Calculated properties

## the gas-phase dissociative electron attachment e⁻ + HfCl3(Me-amd) → HfCl2(Me-amd) + Cl⁻, Me-amd: N,N'-dimethylacetamidinato
PBE0-D3(BJ)//ωB97X-D3(BJ) results
remark: not checked against measurements
thermochemical threshold energy at 0 K: 1.63 eV

## gaseous Ru(C2H4)(CO)⁻, anion of: carbonyl(ethylene)ruthenium
ωB97M-V//ωB97X-D3(BJ) results
ground-state spin multiplicity: 2

## bare Ru(0001), tetrakis(ethylmethylamido)hafnium adsorbed on a full inhibitor layer of ethanol (bound by EtOH → C2H5O* + ½ H2; 5.7 per nm²), 1.57 nm² cell
rev-vdW-DF2//r²SCAN+rVV10 results
remark: not checked against measurements
molecular adsorption energy (negative if bound): -0.60 eV

## Si, interstitial Mn, charge +2, spin 5/2, about Td symmetry, nucleus: Si with 4 Si at 2.35 to 2.36 Å, 4.54 Å from the atom with the most spin, mean of 12 alike
r²SCAN on HSE06 geometries results
net spin on the atom (in its Voronoi cell): 0.007 electrons

## Pd + Au system (two neutral atoms in free space), in the lowest electronic state located
scalar-relativistic r²SCAN results
energy of the next electron configuration found above the lowest (0.45 Å apart): 0.25 eV
energy of the next electron configuration found above the lowest (0.5 Å apart): 0.34 eV
energy of the next electron configuration found above the lowest (0.8 Å apart): 0.89 eV
energy of the next electron configuration found above the lowest (0.9 Å apart): 0.37 eV
energy of the next electron configuration found above the lowest (1 Å apart): 0.12 eV
energy of the next electron configuration found above the lowest (1.1 Å apart): 0.81 eV

## cubic BaPtSi (P2_13), r²SCAN geometry
HSE results
product ρλ of resistivity and mean free path (constant mean free path): 44.1 ×10⁻¹⁶ Ω m²

## w-AlN(0001) capacitor with MoO2-terminated SrMoO3(001) electrodes under short-circuit boundary conditions, 8 cation planes thick, cubic perovskite SrMoO3 strained to fit the film, single domain, planes counted from the interface that the polarization points away from
r²SCAN+rVV10 results
remark: not checked against measurements; an electrode reconstructed; an interface reacted
mean cation Bader charge in cation plane 1: 2.39 e
mean cation Bader charge in cation plane 2: 2.40 e
mean cation Bader charge in cation plane 3: 2.40 e
mean cation Bader charge in cation plane 4: 2.40 e
mean cation Bader charge in cation plane 5: 2.40 e
mean cation Bader charge in cation plane 6: 2.40 e

## interstitial O in amorphous In-Ga-Zn oxide (In:Ga:Zn = 1:4:1), at a site where it rests at charge 0 as a peroxide ion, with O bonded to Ga at 1.85 Å, and O bonded to Ga at 1.87 Å, Ga at 2.26 Å, Fermi level at the conduction band minimum, against ½O2
DD-PBE0 results
remark: a learned potential made the glass; not checked against measurements, and a related check on crystals missed; one site in one model; includes a lasting rearrangement of the glass
formation energy (charge -2): -2.80 eV

## hexagonal AlMgY (P-62m), r²SCAN geometry
HSE06 + Boltzmann transport with a constant mean free path results
remark: the same calculation in r2SCAN missed its lab check; the mean Hall coefficient's sign depends on the scattering that is assumed; so anisotropic that a polycrystal's value can lie far from the mean
ordinary weak-field Hall coefficient at 295 K (negative if electron-like) (field along a): -34.5 ×10⁻¹⁰ m³/C
ordinary weak-field Hall coefficient at 295 K (negative if electron-like) (field along c): 24.0 ×10⁻¹⁰ m³/C
ordinary weak-field Hall coefficient at 295 K (negative if electron-like) (averaged over directions): -15.0 ×10⁻¹⁰ m³/C

## 4H-SiC(000-1) that is otherwise covered with H, reaction SiH3Cl(g) → SiH3* + Cl* (dissociative adsorption) at two neighbouring top atoms (bare C and bare C), in-plane supercell area 0.98 nm²
transition-state theory on RPBE//r²SCAN+rVV10 results
remark: r2SCAN+rVV10 missed its lab check on barriers; a spin crossing wasn't calculated; its electronic state is in doubt
log10 of the rate of crossing the barrier in s⁻¹ (from the gas at 1 Torr, per free site, 1100 °C): -1.1
log10 of the rate of crossing the barrier in s⁻¹ (from the gas at 1 Torr, per free site, 1350 °C): -0.4
log10 of the rate of crossing the barrier in s⁻¹ (from the gas at 1 Torr, per free site, 1600 °C): 0.1

## HfCl4 adsorbate on a clean InAs(110) substrate, associative (non-dissociative) adsorption at 0.64 nm⁻²
rev-vdW-DF2//r²SCAN+rVV10 results
remark: the same calculation in r2SCAN+rVV10 missed its lab check
adsorption energy (negative if bound): -0.96 eV

## diffusion of the Si self-interstitial along the (110) twin boundary in MnP-type NiSi
GGA-PBEsol results
remark: not checked against measurements; the defect's lowest form includes an antisite, and might come apart; a path might leave an antisite behind; may depend on the cell's width
migration barrier (along [1-10]): 1.16 eV
migration barrier in the easiest direction minus the bulk's: 0.02 eV
migration barrier in the easiest direction minus the bulk's, plus the segregation energy: -0.53 eV